First-principles data

formula & functional & remark & transition level ε(+1/0) measured from the VBM [eV] & transition level ε(+1/0) measured down from the CBM [eV] & (+1/0) charge transition level relative to the vacuum level [eV] & transition level ε(0/-1) measured from the VBM [eV] & transition level ε(0/-1) measured down from the CBM [eV] & (0/-1) charge transition level relative to the vacuum level [eV] \\
\hline
Ag on Pd's site beside a vacancy of Se in free-standing monolayer PdSe2 (pentagonal) & dielectric-dependent range-separated hybrid r2SCAN & such values missed their lab check & 0.40 & 2.40 & -5.90 & 1.56 & 1.24 & -4.74 \\